Relaxed structures from a DFT study of these cases:
- an O vacancy with added F near the interface of amorphous Al2O3 on β-Ga2O3(-201)
- an O vacancy near the interface of amorphous Al2O3 on β-Ga2O3(-201)

They can include metastable forms and reference structures, such as a clean host or a free molecule. Learned potentials proposed many of the starting structures, and made any amorphous part.

A periodic cell (Al48FGa60O161, charge +1), relaxed in r2SCAN:
270
Lattice="10.5862 0 0 0.3246 10.5813 0 0 0 25.3893" pbc="T T T"
Al 0.466 9.915 0.026
Ga 5.974 8.641 0.135
Ga 3.662 6.651 0.218
Ga 9.897 2.203 0.333
Ga 7.819 0.134 0.404
Ga 1.675 4.229 0.439
O 3.361 4.851 0.829
O 5.439 6.92 0.778
O 7.596 9.073 1.035
O 0.957 2.672 1.093
O 0.385 5.506 1.077
O 8.388 6.111 1.148
O 4.767 9.935 1.097
O 9.59 0.454 1.175
O 3.892 1.898 1.219
O 8.626 3.342 1.211
O 6.15 4.031 1.186
O 6.648 1.446 1.253
O 2.602 7.69 1.285
O 10.487 8.486 1.311
O 1.855 10.427 1.314
Ga 6.424 5.875 2.035
Ga 4.321 3.773 2.099
Ga 2.061 1.592 2.235
Ga 8.686 8.029 2.193
Ga 3.195 9.261 2.196
Ga 1.034 7.183 2.253
Ga 5.064 0.796 2.46
Ga 7.231 2.88 2.543
Ga 9.355 4.98 2.466
Ga 10.837 10.103 2.633
O 2.742 3.203 3.144
O 7.112 7.347 3.143
O 4.923 5.305 3.151
O 3.316 0.381 3.297
O 7.674 4.611 3.349
O 9.882 6.72 3.259
O 5.483 2.515 3.356
O 2.061 6.018 3.42
O 4.289 8.173 3.41
O 1.49 8.83 3.41
O 0.623 1.069 3.485
O 10.49 3.9 3.49
O 9.254 9.441 3.453
O 6.462 10.238 3.499
O 8.339 1.747 3.571
Ga 3.766 6.491 3.978
Ga 5.985 8.52 4.028
Ga 1.626 4.348 4.055
Ga 7.794 0.09 4.168
Ga 10.009 2.253 4.164
Ga 9.749 6.886 5.143
Ga 3.188 0.518 5.168
Ga 5.369 2.644 5.23
Ga 7.559 4.766 5.218
Ga 1.376 8.956 5.262
O 4.897 0.943 5.707
O 7.083 3.068 5.727
O 9.274 5.194 5.699
O 0.852 7.272 5.727
O 3.071 9.421 5.739
O 4.212 3.846 5.937
O 1.476 4.477 5.915
O 6.404 5.962 5.934
O 3.658 6.603 5.87
O 8.599 8.06 5.942
O 5.861 8.704 5.9
O 7.685 0.26 5.997
O 2.053 1.717 5.956
O 9.869 2.39 5.996
O 10.784 10.171 5.975
Ga 0.501 1.133 6.997
Ga 8.103 2.026 7.023
Ga 2.67 3.253 6.978
Ga 10.286 4.143 6.991
Ga 4.848 5.382 6.951
Ga 1.894 6.233 6.96
Ga 7.05 7.487 6.967
Ga 4.095 8.351 6.952
Ga 9.23 9.588 6.998
Ga 6.254 10.479 6.985
O 9.316 0.778 8.006
O 6.538 1.449 7.996
O 0.916 2.9 7.993
O 8.724 3.577 8.002
O 3.097 5.019 7.981
O 0.344 5.661 7.993
O 5.278 7.12 7.975
O 2.522 7.78 7.952
O 7.46 9.229 7.992
O 4.712 9.89 7.977
O 1.546 0.057 8.207
O 3.725 2.184 8.194
O 5.895 4.313 8.197
O 8.09 6.416 8.202
O 10.275 8.516 8.21
Ga 3.239 0.505 8.769
Ga 5.399 2.646 8.797
Ga 7.573 4.761 8.81
Ga 9.778 6.846 8.8
Ga 1.382 8.958 8.781
Ga 5.175 7.251 9.849
Ga 9.2 0.909 9.87
Ga 0.793 3.043 9.86
Ga 2.981 5.151 9.859
Ga 7.352 9.361 9.862
O 0.316 1.352 10.401
O 2.499 3.463 10.396
O 4.678 5.579 10.423
O 6.87 7.677 10.415
O 9.047 9.802 10.41
O 3.125 0.638 10.624
O 8.039 2.115 10.623
O 10.215 4.242 10.62
O 4.006 8.441 10.607
O 1.258 9.091 10.634
O 6.188 10.574 10.602
O 5.297 2.772 10.654
O 7.473 4.893 10.671
O 1.826 6.342 10.65
O 9.669 6.988 10.66
Ga 1.358 0.279 11.632
Ga 6.486 1.528 11.644
Ga 4.645 9.983 11.622
Ga 3.535 2.41 11.665
Ga 8.671 3.657 11.657
Ga 5.701 4.53 11.711
Ga 0.263 5.764 11.683
Ga 7.893 6.63 11.715
Ga 2.459 7.871 11.659
Ga 10.089 8.735 11.669
O 1.99 1.808 12.639
O 10.71 10.287 12.63
O 4.739 1.171 12.711
O 6.934 3.296 12.733
O 4.131 3.956 12.666
O 6.325 6.067 12.704
O 8.53 8.174 12.664
O 2.883 9.61 12.664
O 7.524 0.448 12.833
O 9.718 2.582 12.83
O 1.304 4.678 12.846
O 9.122 5.41 12.773
O 0.691 7.533 12.779
O 5.685 8.911 12.826
O 3.466 6.843 12.941
Ga 9.222 0.903 13.35
Ga 0.827 3.002 13.393
Ga 7.368 9.353 13.412
Ga 2.97 5.15 13.458
Ga 5.161 7.273 13.467
Al 2.804 9.732 14.435
Al 4.678 1.21 14.515
Al 6.892 3.379 14.531
Al 9.147 5.487 14.6
Al 0.575 7.637 14.595
O 4.463 10.152 14.944
O 6.307 1.758 15.003
O 1.309 0.243 15.149
O 8.548 3.865 15.087
O 0.199 5.969 15.114
O 9.093 0.986 15.188
O 0.748 2.914 15.221
O 5.672 4.528 15.208
O 2.18 8.232 15.154
O 2.887 5.045 15.267
O 8.022 6.674 15.315
O 5.339 7.374 15.313
O 7.27 9.493 15.253
O 3.537 2.307 15.357
O 9.999 8.752 15.391
Al 6.44 6.07 15.918
Al 1.87 1.714 16.01
Al 7.32 0.664 16.107
Al 4.074 3.895 16.096
Al 9.654 2.724 16.215
Al 5.57 9.055 16.166
Al 10.51 10.349 16.17
Al 1.369 5.155 16.443
Al 8.473 8.293 16.419
Al 2.358 8.309 16.957
O 5.665 0.129 17.078
O 0.122 1.37 17.126
O 7.986 2.227 17.101
O 10.49 4.171 17.185
O 8.741 10.189 17.226
O 1.522 6.782 17.344
O 6.759 8.075 17.332
O 3.963 9.054 17.27
O 2.66 4.172 17.438
O 6.936 5.241 17.393
O 1.051 9.448 17.454
O 2.622 1.04 17.557
O 5.106 3.506 17.669
O 9.321 7.187 17.702
Al 4.113 0.151 17.929
Al 6.984 3.404 18.094
Al 1.093 0.419 18.28
Al 8.215 5.942 18.355
Al 3.827 4.115 18.722
Al 0.337 7.422 18.676
Al 7.807 0.561 18.793
Al 10.231 4.104 18.915
O 8.477 4.258 18.989
Al 6.641 8.279 19.101
O 6.633 1.928 19.201
O 10.728 5.742 19.555
O 2.116 7.908 19.628
O 4.386 0.458 19.697
O 4.194 5.561 19.669
O 7.482 6.805 19.716
O 4.938 8.341 19.721
O 7.553 9.645 19.693
O 9.153 0.691 19.881
O 0.481 2.877 19.868
O 10.309 8.582 19.916
O 1.181 0.171 19.954
O 3.528 2.956 20.034
Al 3.618 7.176 20.106
Al 5.23 2.075 20.305
Al 1.959 3.062 20.822
Al 1.236 9.101 20.84
Al 9.062 9.608 20.84
Al 4.407 9.707 20.791
Al 10.539 1.273 20.888
O 5.873 3.76 20.983
Al 5.047 5.325 21.338
Al 0.354 5.812 21.298
Al 8.003 6.495 21.38
O 1.7 4.652 21.683
O 9.256 5.234 21.835
O 4.101 6.865 21.805
O 2.914 9.423 21.77
O 8.652 8.032 21.914
O 10.609 10.239 21.915
O 1.596 1.817 21.958
O 0.919 7.316 21.998
O 5.435 1.55 22.061
O 6.429 6.249 22.093
O 5.533 9.348 22.098
O 9.509 2.207 22.236
O 8.151 10.541 22.31
Al 6.176 0.082 22.748
Al 5.717 3.218 22.726
O 4.352 4.409 22.818
Al 5.495 7.659 22.823
Al 8.938 3.74 22.891
Al 9.273 0.631 23.201
Al 2.684 4.747 23.182
Al 3.111 9.4 23.549
O 7.233 3.694 23.577
Al 1.757 1.709 23.677
Al 0.991 7.363 23.726
Al 8.64 8.294 23.656
O 6.923 7.999 23.991
O 3.086 0.526 24.107
O 2.104 3.387 24.166
O 2.208 6.124 24.218
O 9.875 7.043 24.233
O 4.284 8.165 24.195
O 1.54 8.942 24.265
O 0.261 1.012 24.36
O 9.801 4.155 24.393
O 9.427 9.715 24.4
F 5.322 2.472 24.499
O 6.213 10.573 24.504
O 8.282 1.621 24.642
Al 4.46 0.829 25.244
Al 7.084 2.958 25.31
Al 9.597 5.662 25.282

A periodic cell (Al48FGa60O161, charge +1), relaxed in HSE06:
270
Lattice="10.5862 0 0 0.3246 10.5813 0 0 0 25.3893" pbc="T T T"
Al 0.44 9.865 0.049
Ga 5.957 8.625 0.149
Ga 3.654 6.625 0.221
Ga 7.708 0.189 0.368
Ga 9.974 2.021 0.517
Ga 1.681 4.207 0.478
O 5.433 6.893 0.749
O 3.373 4.804 0.826
O 6.429 4.063 1.027
O 0.361 5.463 1.003
O 7.59 9.068 1.003
O 1.029 2.622 1.118
O 4.762 9.933 1.068
O 9.566 0.353 1.217
O 8.399 6.18 1.192
O 3.899 1.902 1.265
O 8.845 3.335 1.327
O 2.603 7.659 1.3
O 10.486 8.435 1.312
O 1.84 10.388 1.347
O 6.632 1.301 1.434
Ga 6.453 5.845 2
Ga 4.254 3.714 2.162
Ga 8.659 8.032 2.189
Ga 3.218 9.239 2.17
Ga 2.085 1.543 2.29
Ga 1.039 7.186 2.298
Ga 7.227 2.843 2.434
Ga 5.096 0.748 2.459
Ga 9.378 4.946 2.477
Ga 10.839 10.061 2.67
O 4.928 5.271 3.079
O 7.096 7.329 3.136
O 2.724 3.169 3.205
O 3.328 0.348 3.307
O 5.47 2.558 3.33
O 7.679 4.586 3.33
O 9.91 6.685 3.269
O 2.08 5.975 3.406
O 4.294 8.14 3.401
O 1.482 8.797 3.436
O 0.6 1.052 3.489
O 10.511 3.885 3.526
O 9.239 9.414 3.46
O 8.325 1.751 3.581
O 6.437 10.199 3.567
Ga 3.783 6.457 3.961
Ga 5.981 8.481 4.049
Ga 1.622 4.335 4.099
Ga 7.783 0.088 4.153
Ga 9.99 2.242 4.176
Ga 3.207 0.497 5.185
Ga 5.381 2.64 5.209
Ga 7.568 4.739 5.193
Ga 9.759 6.856 5.151
Ga 1.391 8.925 5.29
O 4.909 0.944 5.707
O 7.084 3.056 5.736
O 9.275 5.17 5.705
O 0.865 7.24 5.731
O 3.087 9.399 5.739
O 4.221 3.824 5.949
O 1.486 4.461 5.944
O 6.42 5.932 5.939
O 3.676 6.573 5.855
O 5.864 8.67 5.916
O 7.696 0.24 5.995
O 2.066 1.689 5.974
O 9.876 2.37 6.009
O 8.615 8.029 5.958
O 10.802 10.142 5.995
Ga 4.858 5.363 6.95
Ga 0.506 1.116 7.006
Ga 8.106 2.009 7.024
Ga 2.679 3.232 6.99
Ga 10.284 4.125 7.006
Ga 1.9 6.21 6.975
Ga 7.059 7.462 6.97
Ga 4.109 8.331 6.956
Ga 9.234 9.571 6.998
Ga 6.265 10.467 6.983
O 2.523 7.771 7.94
O 9.318 0.763 8.01
O 6.542 1.435 7.997
O 0.919 2.886 8.002
O 8.723 3.561 8.007
O 3.103 5.009 7.991
O 0.339 5.65 7.998
O 5.279 7.101 7.98
O 7.463 9.216 7.994
O 4.715 9.884 7.967
O 1.554 0.04 8.217
O 3.73 2.17 8.208
O 5.898 4.299 8.207
O 8.091 6.401 8.215
O 10.28 8.501 8.218
Ga 3.245 0.49 8.773
Ga 5.405 2.631 8.799
Ga 7.574 4.746 8.813
Ga 9.777 6.836 8.805
Ga 1.385 8.944 8.784
Ga 9.203 0.897 9.872
Ga 0.797 3.03 9.867
Ga 2.987 5.138 9.868
Ga 5.18 7.237 9.854
Ga 7.356 9.35 9.862
O 0.316 1.342 10.403
O 2.5 3.454 10.401
O 4.681 5.569 10.428
O 6.871 7.67 10.418
O 9.047 9.793 10.411
O 3.131 0.624 10.627
O 8.046 2.1 10.637
O 10.223 4.227 10.635
O 4.014 8.426 10.618
O 1.264 9.077 10.636
O 6.195 10.559 10.615
O 5.302 2.759 10.656
O 7.479 4.881 10.675
O 1.835 6.327 10.666
O 9.674 6.977 10.665
Ga 1.358 0.271 11.633
Ga 6.486 1.519 11.647
Ga 4.647 9.974 11.625
Ga 3.539 2.402 11.669
Ga 8.671 3.648 11.659
Ga 5.703 4.522 11.715
Ga 0.263 5.756 11.688
Ga 7.895 6.622 11.719
Ga 2.461 7.863 11.664
Ga 10.089 8.728 11.672
O 1.986 1.806 12.632
O 10.704 10.287 12.623
O 4.738 1.171 12.717
O 6.933 3.295 12.737
O 4.128 3.955 12.659
O 6.322 6.066 12.7
O 8.524 8.174 12.658
O 2.881 9.606 12.665
O 7.523 0.446 12.841
O 9.716 2.578 12.836
O 9.121 5.41 12.778
O 0.687 7.534 12.784
O 5.683 8.91 12.835
O 1.301 4.674 12.855
O 3.466 6.84 12.949
Ga 9.22 0.901 13.35
Ga 0.824 2.997 13.389
Ga 7.367 9.352 13.409
Ga 2.968 5.146 13.455
Ga 5.161 7.27 13.463
Al 2.798 9.738 14.432
Al 4.675 1.216 14.52
Al 6.889 3.383 14.531
Al 9.146 5.491 14.602
Al 0.564 7.648 14.597
O 4.454 10.16 14.943
O 6.302 1.766 15.006
O 8.542 3.872 15.09
O 0.193 5.982 15.117
O 1.3 0.241 15.15
O 9.085 0.994 15.187
O 0.739 2.902 15.215
O 5.67 4.53 15.21
O 2.168 8.243 15.152
O 7.269 9.499 15.25
O 2.881 5.045 15.262
O 8.021 6.677 15.316
O 5.347 7.379 15.307
O 3.533 2.312 15.364
O 9.99 8.765 15.392
Al 6.439 6.071 15.904
Al 1.861 1.712 16.001
Al 7.315 0.671 16.103
Al 4.061 3.905 16.104
Al 9.653 2.728 16.21
Al 5.569 9.062 16.158
Al 10.496 10.361 16.171
Al 1.37 5.176 16.444
Al 8.459 8.312 16.413
Al 2.349 8.325 16.949
O 5.653 0.135 17.065
O 0.111 1.373 17.122
O 7.981 2.24 17.108
O 10.492 4.178 17.172
O 8.732 10.212 17.226
O 1.511 6.807 17.34
O 6.756 8.104 17.33
O 3.956 9.057 17.255
O 2.659 4.209 17.436
O 6.923 5.267 17.389
O 2.607 1.034 17.54
O 1.034 9.451 17.461
O 5.092 3.544 17.676
O 9.306 7.225 17.7
Al 4.098 0.15 17.907
Al 6.972 3.434 18.082
Al 1.084 0.428 18.272
Al 8.192 5.986 18.347
Al 3.814 4.161 18.727
Al 0.326 7.477 18.656
Al 7.799 0.61 18.782
Al 10.215 4.144 18.896
O 8.464 4.3 18.974
Al 6.634 8.338 19.09
O 6.617 1.967 19.187
O 10.715 5.787 19.52
O 2.115 7.957 19.621
O 4.36 0.484 19.662
O 4.167 5.607 19.671
O 7.46 6.858 19.701
O 4.936 8.398 19.718
O 7.55 9.697 19.69
O 1.159 0.217 19.949
O 9.131 0.741 19.89
O 0.442 2.918 19.87
O 10.306 8.628 19.918
O 3.471 2.983 20.003
Al 3.62 7.231 20.102
Al 5.19 2.102 20.264
Al 1.923 3.104 20.813
Al 1.237 9.148 20.827
Al 9.059 9.673 20.837
Al 4.41 9.761 20.797
Al 10.524 1.316 20.885
O 5.771 3.761 20.979
Al 5.011 5.35 21.344
Al 0.326 5.872 21.253
Al 7.966 6.574 21.362
O 1.633 4.693 21.668
O 9.217 5.297 21.763
O 4.101 6.919 21.793
O 2.911 9.468 21.77
O 8.626 8.099 21.897
O 10.598 10.3 21.918
O 5.36 1.52 21.989
O 1.576 1.862 21.961
O 0.91 7.351 21.979
O 6.411 6.275 22.089
O 5.532 9.386 22.104
O 7.829 0.029 22.337
O 9.506 2.283 22.257
Al 6.168 0.132 22.741
Al 5.528 3.164 22.733
Al 8.769 3.809 22.724
O 4.246 4.449 22.778
Al 5.478 7.698 22.814
Al 9.286 0.7 23.229
Al 2.598 4.78 23.168
O 7.099 3.599 23.407
Al 8.615 8.384 23.63
Al 3.112 9.434 23.555
Al 1.732 1.726 23.679
Al 1.001 7.405 23.7
O 6.908 8.051 23.977
O 3.055 0.546 24.123
O 1.929 3.452 24.147
O 2.203 6.164 24.212
O 9.881 7.139 24.201
O 4.282 8.195 24.192
F 4.916 2.476 24.34
O 1.538 8.964 24.264
O 0.265 1.009 24.394
O 9.162 4.386 24.405
O 9.399 9.78 24.406
O 5.94 0.105 24.508
O 8.373 1.748 24.752
Al 4.468 0.929 25.212
Al 7.674 3.466 25.154
Al 9.56 5.833 25.299

A periodic cell (Al48FGa60O161, charge +1), relaxed in HSE06:
270
Lattice="10.5862 0 0 0.3246 10.5813 0 0 0 25.3893" pbc="T T T"
Al 0.468 9.923 0.019
Ga 5.973 8.655 0.117
Ga 3.656 6.66 0.213
Ga 9.893 2.206 0.33
Ga 7.823 0.145 0.402
Ga 1.669 4.237 0.43
O 3.354 4.859 0.818
O 5.435 6.932 0.758
O 7.597 9.083 1.017
O 0.956 2.678 1.079
O 0.384 5.514 1.069
O 8.392 6.117 1.146
O 4.765 9.946 1.092
O 9.591 0.46 1.165
O 6.647 1.456 1.245
O 3.894 1.903 1.215
O 8.619 3.345 1.199
O 6.15 4.039 1.183
O 2.603 7.698 1.287
O 10.486 8.496 1.313
O 1.851 10.434 1.314
Ga 6.414 5.89 2.019
Ga 4.317 3.785 2.088
Ga 2.055 1.602 2.23
Ga 8.682 8.045 2.186
Ga 3.194 9.272 2.187
Ga 1.033 7.197 2.251
Ga 5.06 0.809 2.452
Ga 7.226 2.894 2.533
Ga 9.35 4.998 2.465
Ga 10.835 10.112 2.625
O 2.734 3.218 3.127
O 4.915 5.322 3.13
O 7.103 7.363 3.122
O 3.312 0.393 3.292
O 7.675 4.618 3.347
O 9.878 6.733 3.258
O 5.481 2.525 3.35
O 2.059 6.029 3.418
O 4.286 8.184 3.407
O 1.483 8.842 3.409
O 9.245 9.461 3.437
O 0.611 1.085 3.471
O 10.487 3.911 3.481
O 6.458 10.25 3.493
O 8.332 1.761 3.568
Ga 1.621 4.36 4.046
Ga 3.763 6.503 3.971
Ga 5.981 8.533 4.018
Ga 7.788 0.105 4.161
Ga 10.001 2.266 4.157
Ga 9.756 6.887 5.144
Ga 3.194 0.518 5.166
Ga 5.374 2.645 5.226
Ga 7.566 4.766 5.216
Ga 1.381 8.959 5.26
O 4.901 0.946 5.699
O 7.085 3.072 5.722
O 9.279 5.197 5.692
O 0.858 7.276 5.721
O 3.075 9.423 5.731
O 4.222 3.843 5.947
O 1.484 4.477 5.907
O 6.414 5.958 5.944
O 3.666 6.603 5.864
O 8.61 8.058 5.949
O 5.868 8.703 5.891
O 7.69 0.261 5.992
O 2.062 1.712 5.963
O 9.874 2.393 5.99
O 10.793 10.169 5.983
Ga 4.852 5.385 6.95
Ga 4.098 8.354 6.948
Ga 0.505 1.136 6.994
Ga 8.105 2.03 7.021
Ga 2.673 3.255 6.974
Ga 10.289 4.146 6.988
Ga 1.898 6.236 6.957
Ga 7.054 7.49 6.963
Ga 9.234 9.592 6.995
Ga 6.257 10.483 6.981
O 2.52 7.789 7.939
O 9.316 0.785 8.004
O 6.536 1.458 7.984
O 0.917 2.907 7.99
O 8.722 3.586 7.989
O 3.097 5.026 7.98
O 0.341 5.67 7.979
O 5.278 7.127 7.973
O 7.46 9.235 7.989
O 4.71 9.899 7.963
O 1.549 0.061 8.209
O 3.727 2.188 8.197
O 5.898 4.317 8.201
O 8.092 6.421 8.204
O 10.278 8.521 8.212
Ga 3.241 0.51 8.766
Ga 5.4 2.651 8.795
Ga 7.575 4.767 8.808
Ga 9.78 6.852 8.797
Ga 1.384 8.963 8.779
Ga 5.183 7.248 9.849
Ga 9.208 0.906 9.869
Ga 0.801 3.04 9.859
Ga 2.99 5.148 9.86
Ga 7.36 9.358 9.861
O 0.322 1.351 10.395
O 2.505 3.462 10.392
O 4.686 5.578 10.418
O 6.876 7.677 10.411
O 9.053 9.801 10.404
O 3.135 0.632 10.622
O 8.05 2.108 10.633
O 10.228 4.234 10.629
O 4.019 8.433 10.619
O 1.269 9.086 10.633
O 6.2 10.567 10.613
O 5.306 2.767 10.653
O 7.484 4.889 10.67
O 1.839 6.335 10.664
O 9.68 6.985 10.658
Ga 1.364 0.278 11.63
Ga 6.492 1.525 11.646
Ga 4.652 9.98 11.623
Ga 3.542 2.41 11.665
Ga 8.677 3.654 11.657
Ga 5.707 4.529 11.711
Ga 0.269 5.762 11.685
Ga 7.9 6.63 11.715
Ga 2.467 7.869 11.663
Ga 10.095 8.734 11.669
O 1.99 1.813 12.626
O 10.71 10.293 12.617
O 4.743 1.175 12.714
O 6.939 3.3 12.735
O 4.132 3.962 12.654
O 6.327 6.072 12.694
O 8.53 8.181 12.652
O 2.887 9.611 12.665
O 7.53 0.449 12.838
O 9.722 2.581 12.832
O 9.128 5.415 12.774
O 0.693 7.538 12.783
O 5.69 8.913 12.833
O 1.307 4.678 12.852
O 3.473 6.843 12.95
Ga 9.226 0.905 13.349
Ga 0.83 3.001 13.39
Ga 7.372 9.355 13.412
Ga 2.973 5.15 13.457
Ga 5.169 7.274 13.466
Al 2.811 9.732 14.435
Al 4.685 1.211 14.519
Al 6.9 3.38 14.533
Al 9.157 5.489 14.599
Al 0.577 7.642 14.598
O 4.466 10.154 14.944
O 6.313 1.76 15.004
O 1.314 0.239 15.148
O 8.557 3.869 15.084
O 0.206 5.975 15.116
O 9.1 0.984 15.187
O 0.751 2.9 15.215
O 5.681 4.528 15.212
O 2.18 8.237 15.156
O 2.891 5.036 15.265
O 8.033 6.673 15.317
O 5.357 7.375 15.31
O 7.278 9.494 15.253
O 3.544 2.306 15.364
O 10.003 8.755 15.396
Al 6.452 6.069 15.914
Al 1.873 1.707 16.006
Al 7.328 0.667 16.106
Al 4.078 3.896 16.104
Al 9.664 2.724 16.21
Al 5.581 9.057 16.165
Al 10.514 10.353 16.171
Al 1.383 5.163 16.447
Al 8.476 8.297 16.421
Al 2.358 8.318 16.957
O 5.667 0.127 17.073
O 0.127 1.369 17.121
O 7.992 2.236 17.091
O 10.511 4.169 17.18
O 8.742 10.199 17.228
O 1.524 6.792 17.345
O 6.768 8.081 17.333
O 3.967 9.055 17.264
O 2.681 4.195 17.441
O 6.939 5.249 17.39
O 1.053 9.454 17.453
O 2.623 1.036 17.552
O 5.114 3.519 17.674
O 9.324 7.195 17.704
Al 4.115 0.148 17.92
Al 6.992 3.41 18.084
Al 1.096 0.422 18.275
Al 8.214 5.953 18.35
Al 3.84 4.13 18.728
Al 0.341 7.426 18.675
Al 7.808 0.562 18.794
Al 10.236 4.114 18.907
O 8.484 4.269 18.971
Al 6.648 8.286 19.099
O 6.639 1.937 19.193
O 10.728 5.749 19.553
O 2.125 7.918 19.626
O 4.388 0.466 19.687
O 4.196 5.573 19.677
O 7.484 6.811 19.714
O 4.943 8.352 19.716
O 7.561 9.649 19.692
O 1.177 0.184 19.948
O 9.149 0.695 19.885
O 0.478 2.888 19.866
O 10.319 8.59 19.912
O 3.527 2.966 20.03
Al 3.624 7.189 20.11
Al 5.235 2.085 20.297
Al 1.957 3.071 20.816
Al 1.242 9.113 20.828
Al 9.071 9.614 20.837
Al 4.412 9.717 20.783
Al 10.536 1.281 20.887
O 5.868 3.768 20.98
Al 5.048 5.334 21.34
Al 0.35 5.816 21.295
Al 8.004 6.501 21.377
O 1.699 4.659 21.677
O 9.253 5.237 21.829
O 4.11 6.877 21.803
O 2.919 9.433 21.759
O 8.66 8.034 21.904
O 10.611 10.247 21.908
O 5.449 1.557 22.049
O 1.59 1.828 21.953
O 0.92 7.314 21.995
O 6.43 6.258 22.089
O 5.533 9.362 22.09
O 9.505 2.211 22.236
O 8.155 10.532 22.318
Al 6.178 0.088 22.745
Al 5.715 3.224 22.72
O 4.348 4.416 22.811
Al 5.498 7.674 22.813
Al 8.934 3.744 22.891
Al 9.277 0.636 23.198
Al 2.682 4.756 23.173
Al 3.114 9.411 23.538
O 7.231 3.693 23.572
Al 8.642 8.314 23.64
Al 1.751 1.72 23.669
Al 0.991 7.373 23.719
O 6.926 8.018 23.975
O 3.08 0.537 24.1
O 2.095 3.401 24.155
O 2.214 6.136 24.209
O 9.875 7.056 24.228
O 4.287 8.181 24.184
O 1.545 8.949 24.259
O 0.261 1.02 24.356
O 9.791 4.171 24.387
O 9.436 9.722 24.395
F 5.321 2.477 24.49
O 6.202 10.58 24.497
O 8.284 1.624 24.638
Al 4.454 0.835 25.238
Al 7.088 2.962 25.306
Al 9.597 5.675 25.276
